DFT results

(111)-oriented rock-salt MgO/CaO superlattice, 2 and 2 cation planes in turn, stress-free
functional: LDA
remark: not checked against measurements
energy relative to 0.5 rock-salt MgO + 0.5 rock-salt CaO: 162.8 meV per formula unit